## CaSn3 (Pm-3m, no. 221)
DFT (r2SCAN) results
interband ε2 (3 eV): 6.4
interband ε2 (5 eV): 5.2

## RbTlO2 (R-3m, no. 166)
DFT (r2SCAN) results
mean Bader charge (Rb): 0.83 e
mean Bader charge (Tl): 1.50 e
mean Bader charge (O): -1.16 e

## KNpVO6 (C2)
DFT (r2SCAN) results
magnetisation: 0.074 T

## TlPmGeS4 (P21/m, no. 11)
r²SCAN+rVV10 results
mean electron mass: 0.68 m_e

## InAl4S7 (Pmn21, no. 31)
DFT (r2SCAN) results
distance to the next valence band of its spin: 0.00 eV

## TlCaPuBr6 (P-31c, no. 163)
r²SCAN+rVV10 results
electron density of states mass: 13 m_e
effective density of conduction states at 300 K: 1.2e+21 per cm³
distance to the next conduction band of its spin: 0.00 eV
distance to the conduction bottom of the other spin: 1.66 eV
hole density of states mass: 22 m_e
effective density of valence states at 300 K: 2.6e+21 per cm³

## CuSbAsO6 (C2/c, no. 15)
r²SCAN+U results
electrons per atom (filled shells, Cu 3d): 9.2
band centre from the valence band top (filled shells, Cu 3d): -3.35 eV
electrons per atom (filled shells, Sb 5s): 0.7
band centre from the valence band top (filled shells, Sb 5s): -8.25 eV
electrons per atom (filled shells, Sb 5p): 1.1
band centre from the valence band top (filled shells, Sb 5p): -4.81 eV

## La3Mg2Ga (P-3m1, no. 164)
DFT (r2SCAN) results
states at the Fermi level per eV per atom of its element (La 5d): 1.33
states at the Fermi level per eV per atom of its element (La 4f): 0.14
states at the Fermi level per eV per atom of its element (Ga 4s): 0.040
states at the Fermi level per eV per atom of its element (Ga 4p): 0.56

## KAl2(PO4)2F·4H2O (Pba2, no. 32)
r²SCAN+rVV10 results
elastic constant (C11): 112 GPa
elastic constant (C12): 57.9 GPa
elastic constant (C13): 18.5 GPa
elastic constant (C22): 119 GPa
elastic constant (C23): 36.7 GPa
elastic constant (C33): 103 GPa

## TlHgAuS2 (P2/c, no. 13)
r²SCAN+rVV10 results
electron density of states mass: 0.33 m_e
effective density of conduction states at 300 K: 4.7e+18 per cm³
distance to the next conduction band: 1.12 eV
hole mass: 0.83 m_e
hole density of states mass: 1.2 m_e
effective density of valence states at 300 K: 3.5e+19 per cm³

## UNiRuPt (Pmmm)
DFT (r2SCAN) results
interband ε2 (0.5 eV): 38
interband ε2 (0.75 eV): 37
interband ε2 (1 eV): 36
interband ε2 (1.25 eV): 37
interband ε2 (1.5 eV): 29
interband ε2 (2 eV): 30

## KSr2SbCl8 (P2/m, no. 10)
r²SCAN+rVV10 results
field gradient Vzz (K): 1.93 ×10²¹ V/m²
field gradient's asymmetry (K): 0.84
quadrupole coupling size (K): 2.81 MHz
highest NQR line (K): 1.56 MHz
field gradient Vzz (Sr): 3.08 ×10²¹ V/m²
field gradient's asymmetry (Sr): 0.86